Formula, Case, Theory, Remark, Result
"SiMe3(NEt2) adsorbed on Si(100)-(2×1), with one H on each dimer atom", "coverage 0.85 per nm², intact", r2SCAN+rVV10, -, "substrate deformation energy E_def,sub 0.00 eV; adsorbate preparation energy 0.01 eV; adsorbate-surface interaction energy relative to the deformed fragments -0.55 eV; non-local dispersion part of the adsorption energy -0.44 eV"
"SiF2-adsorbed α-quartz SiO2 (0001) surface, 9.7 geminal silanol groups/nm²", "coverage 0.70 per nm², intact", r2SCAN+rVV10, -, "substrate deformation energy E_def,sub 0.38 eV; adsorbate preparation energy 0.09 eV; adsorbate-surface interaction energy relative to the deformed fragments -1.18 eV; non-local dispersion part of the adsorption energy -0.17 eV; ΔZPE of adsorption 0.04 eV; highest harmonic wavenumber of the adsorbate 771 cm⁻¹"
NbCl5 on unpassivated NiAl(110), "coverage 1.08 per nm², intact", r2SCAN+rVV10, -, "substrate deformation energy E_def,sub 0.32 eV; adsorbate preparation energy 2.69 eV; adsorbate-surface interaction energy relative to the deformed fragments -5.26 eV; non-local dispersion part of the adsorption energy -0.66 eV; ΔZPE of adsorption 0.00 eV; highest harmonic wavenumber of the adsorbate 361 cm⁻¹"
N2O-adsorbed hydroxylated wurtzite ZnO(0001) slab with 5.6 bridging OH/nm², "coverage 0.92 per nm², intact", r2SCAN+rVV10, the slab has an unscreened polarization field, "substrate deformation energy E_def,sub 0.02 eV; adsorbate preparation energy 0.00 eV; adsorbate-surface interaction energy relative to the deformed fragments -0.37 eV; non-local dispersion part of the adsorption energy -0.19 eV; ΔZPE of adsorption 0.02 eV; highest harmonic wavenumber of the adsorbate 2332 cm⁻¹"
H2O adsorbate on a bare α-Al2O3(1-102) slab, "coverage 0.82 per nm², intact", r2SCAN+rVV10, -, "substrate deformation energy E_def,sub 0.42 eV; adsorbate preparation energy 0.18 eV; adsorbate-surface interaction energy relative to the deformed fragments -2.21 eV; non-local dispersion part of the adsorption energy -0.13 eV; ΔZPE of adsorption 0.10 eV; highest harmonic wavenumber of the adsorbate 3826 cm⁻¹"
methanol vapor adsorbed on unpassivated Ru(0001), "coverage 0.99 per nm², intact", r2SCAN+rVV10, -, "substrate deformation energy E_def,sub 0.03 eV; adsorbate preparation energy 0.02 eV; adsorbate-surface interaction energy relative to the deformed fragments -0.96 eV; non-local dispersion part of the adsorption energy -0.25 eV; ΔZPE of adsorption 0.05 eV; highest harmonic wavenumber of the adsorbate 3676 cm⁻¹"
NH2 adsorbed on amorphous Si3N4 with 4.3 NH2 and 4.3 NH per nm², "coverage 0.86 per nm², intact", r2SCAN+rVV10, "one small patch, and a learned potential made the glass; the surface is metastable, as it has a lower form; a bond of the surface opens", "substrate deformation energy E_def,sub 3.67 eV; adsorbate preparation energy 0.01 eV; adsorbate-surface interaction energy relative to the deformed fragments -5.48 eV; non-local dispersion part of the adsorption energy -0.15 eV; ΔZPE of adsorption 0.21 eV; highest harmonic wavenumber of the adsorbate 3532 cm⁻¹"
Ti(NMe2)4 adsorbed on bare bixbyite Y2O3(111), "coverage 0.52 per nm², intact", r2SCAN+rVV10, -, "substrate deformation energy E_def,sub 0.99 eV; adsorbate preparation energy 2.89 eV; adsorbate-surface interaction energy relative to the deformed fragments -6.61 eV; non-local dispersion part of the adsorption energy -0.95 eV"
"Hf(NMe2)4 adsorbed on fluorinated monoclinic HfO2(-111), with 18.3 F per nm²", "coverage 0.76 per nm², intact", r2SCAN+rVV10, "the surface is metastable, as it has a lower form; a bond of the surface opens", "substrate deformation energy E_def,sub 2.33 eV; adsorbate preparation energy 2.29 eV; adsorbate-surface interaction energy relative to the deformed fragments -7.15 eV; non-local dispersion part of the adsorption energy -0.94 eV"
"AlMe3 adsorbed on fluorinated rutile TiO2(110), with 5.2 terminal F and 5.2 bridging F per nm²", "coverage 0.87 per nm², intact", r2SCAN+rVV10, "the gap nearly closes, so it's sensitive to the cell and method; the surface is metastable, as it has a lower form; at best metastable, as a reacted form is lower in r2SCAN+rVV10", "substrate deformation energy E_def,sub 0.03 eV; adsorbate preparation energy 0.03 eV; adsorbate-surface interaction energy relative to the deformed fragments -0.46 eV; non-local dispersion part of the adsorption energy -0.30 eV"
"CF2 adsorbed on bare Ge(100), with buckled dimers (p(2×2))", "coverage 0.78 per nm², intact", r2SCAN+rVV10, -, "substrate deformation energy E_def,sub 0.57 eV; adsorbate preparation energy 0.13 eV; adsorbate-surface interaction energy relative to the deformed fragments -2.58 eV; non-local dispersion part of the adsorption energy -0.16 eV; ΔZPE of adsorption 0.07 eV; highest harmonic wavenumber of the adsorbate 1084 cm⁻¹"
"Hf(OMe)4 adsorbed on TiN(111), with a full layer of O in the places of the next N, and H on one O in three", "coverage 1.08 per nm², intact", r2SCAN+rVV10, an idealized termination, "substrate deformation energy E_def,sub 0.86 eV; adsorbate preparation energy 1.14 eV; adsorbate-surface interaction energy relative to the deformed fragments -4.28 eV; non-local dispersion part of the adsorption energy -0.65 eV"